formula & space group & system & theory & remark & result & experiment \\
\hline
BaMgAu & P-62m & - & r2SCAN+D4 & doubtful: the cells may differ in a second way, such as a distortion that only some of them made, so their differences needn't come from the stated change & mean density of states in a window of roughly ±0.2 eV centred on E$_F$ 0.731 states/eV per atom & - \\
orthorhombic K$_4$Au$_2$PBi & #38 & uniaxial [100] strain of +2%, laterally clamped & DFT (PBEsol) & doubtful & harmonic average of the effective mass of holes over crystal directions 1.083 m0 & - \\
orthorhombic InSb & #63 & +4.5% shear, axes [010] and [100] & DFT (PBEsol) & doubtful & ΔE vs. the undeformed cell 5.009 meV atom⁻¹ & - \\
triclinic Zn$_2$HgTe$_3$ & #1 & -2.4% uniaxial strain parallel to [001] & HSE06 hybrid DFT & - & computed band gap E$_g$ 0.72 eV & - \\
B20 MnSi & #198 & pressurized to 15 GPa & DFT (PBEsol) & - & mean density of states in a window of roughly ±0.2 eV centred on E$_F$ 0.767 states/eV per atom; spin polarization around the Fermi energy -16.44 %; maximum atom-resolved spin moment 0.802 Bohr magnetons & MnSi (cubic B20, P213) at ambient pressure: ordered moment 0.4 μB (for Mn, helimagnetic ordered state) \\
Al3Cu3SeS5 & P31m & - & PET-OMat-S (machine-learned potential) & without LO-TO splitting & highest Γ-point phonon frequency 429 cm⁻¹ & - \\
InAl5P2Bi4 & Cm & - & PET-MAD-S 1.6 (machine-learned potential) & - & mean atomic volume 28.8 Å^3/atom & - \\
monoclinic MgYPd$_4$SnPb & #12 & pressurized to 5 GPa & DFT (PBEsol) & - & mean atomic volume 17.4 Å^3/atom & - \\